DFT results

K₃TlBr₄ [Pm3̄m, No. 221] by HSE06 (remark: doubtful: it includes the strain energy of another functional's geometry) -> energy of mixing from KBr and TlBr in the Fm-3m structure -3.435 meV/atom